Computed values

Q: What does MACE-MPA-0 (machine-learned potential) give for tetragonal SrCo2PAs in I4mm?
A: The bulk modulus is 86 GPa.

Task: estimate the r²SCAN result for an Ag-for-vanadium substitution in A15 V3Sn (1 in every 24 substituted).
Answer: substitution energy 0.91 eV

Task: estimate the DFT-LDA result for the neutral Ni vacancy in trigonal Ni2ZnAl2 in P-3m1 (30-atom supercell, referenced to the pure elements) (remark: doubtful: it includes the strain energy of another functional's geometry).
Answer: formation energy 1.68 eV

Task: estimate the r²SCAN result for tetragonal MgHfZrAg in P4mm.
Answer: formation energy -0.11 eV/atom

Q: What does DFT-LDA give for a neutral C interstitial in MgIn2Bi in P4/mmm (32-atom cell)?
A: The density of states within about 0.4 eV of the Fermi level is 0.418 states/eV per atom.

Task: estimate the LAK result for hexagonal YAl3C3 in P63/mmc.
Answer: calculated widest gap near the Fermi level 0.367 eV and calculated gap between filled and empty levels 0.367 eV

Task: estimate the r²SCAN+D3(BJ)-ATM+SOC result for a (11-20) slab of trigonal ScHf3C2S2 in P3m1 (8.4 Å thick film).
Answer: work function 3.38 eV

Task: estimate the mBEEF result for the neutral Zn vacancy in tetragonal Y3AuZn2 in P4/mmm (24-atom supercell, referenced to the pure elements) (remark: doubtful: it includes the strain energy of another functional's geometry).
Answer: formation energy 1.45 eV